DFT results

We ran r2SCAN on Ag(Zn) in Sn2ZnNi in P-3m1, trigonal (doped with 16.7% silver and biaxially strained by -2% in the (0001) plane) and found that its mean density of states in a window of roughly ±0.4 eV centred on EF is 0.351 states/eV per atom.
We ran PBE on ordered WGe0.5Si1.5 in P4mm, tetragonal and found that its mean density of states in a window of roughly ±0.2 eV centred on EF is 0.134 states/eV per atom, its Voigt–Reuss–Hill shear modulus is 173.6 GPa, its aggregate Young's modulus Y (VRH) is 406.7 GPa, its C11 is 392.6 GPa, its C12 is 116.9 GPa and its C13 is 93.38 GPa.